Simulation summary

Cr3Cu2GeS8(01-12) slab [R-3m, #166], Cr2S4 termination above Cu and, on the other side, Cu termination above CrGeS4 | r²SCAN | average surface energy of the two slab faces 0.67 J/m² | half the trace of the mean surface stress tensor (tensile positive) 0.4 N/m
ErPS(100) slab [Pnma, #62], P termination above ErS, from the bulk band edges | r²SCAN (remark: 4f levels left out) | electron affinity (EA) 4.13 eV
ordered Mg0.5Zn0.5Se [Pmc2_1, #26], Se-on-Zn antisite, growth conditions giving the lowest defect formation energy | r2SCAN+rVV10 with HSE06 band edges (remark: further charges may be stable) | E_f(q = +2, EF = E_VBM) 0.63 eV | E_f(q = +1, EF = E_VBM) 0.91 eV | E_f(q = 0, EF = E_VBM) 1.62 eV | E_f(q = -1, EF = E_VBM) 3.48 eV | E_f(q = -2, EF = E_VBM) 5.22 eV
IrRhBaO6(0001) slab [P312, #149], half a plane of Ba termination above 3 O | r²SCAN | average surface stress (fxx + fyy)/2 (positive in tension) -0.4 N/m